We ran r2SCAN on a (21-34)-oriented ZrNb<sub>3</sub>O<sub>6</sub> surface (No. 148) (terminated by ZrNb<sub>3</sub>O<sub>6</sub> over ZrNb<sub>3</sub>O<sub>6</sub>) and found that its calculated surface gap is 0.00 eV.
When the (010) surface of AsS2 (P-1) (ending in S over S and As) is calculated with r2SCAN+rVV10, the calculated surface gap is 1.69 eV.